Computed values

* Si on C's site near the interface of Al2O3 on 4H-SiC(0001), 5.8 Å into the 4H-SiC from interface 2, the C face, (000-1), of 4H-SiC against Al2O3, at a site bonded to 4 Si: HSE (remark: one site in one model; one charge is only metastable; this method missed its lab check) fixed-geometry +2 → +1 level above the valence-band edge of 4H-SiC 0.04 eV, structural relaxation energy after vertical charging, q = +2 to q = +1 0.28 eV, fixed-geometry +1 → +2 level above the valence-band edge of 4H-SiC -0.40 eV, structural relaxation energy after vertical charging, q = +1 to q = +2 0.16 eV, offset ΔQ of the potential energy minima in the configuration coordinate diagram, +2/+1 0.9 amu^½ Å
* extra carbon atom in an interstitial position near the SiO2/SiC(11-20) boundary (4H polytype), defect bonded to 2 O and 1 Si at q = +2 and to 2 O and 1 Si at q = -2, located in amorphous SiO2 2.5 Å from interface 2: HSE (remark: one site in one model; includes a wider rearrangement of the stack; its rebonding leaves an atom further out short of a bond; this method missed its lab check; includes rebonding) fixed-geometry -1 → 0 level above the valence-band edge of 4H-SiC 1.38 eV, structural relaxation energy after vertical charging, q = -1 to q = 0 1.43 eV, offset ΔQ of the potential energy minima in the configuration coordinate diagram, 0/-1 11.9 amu^½ Å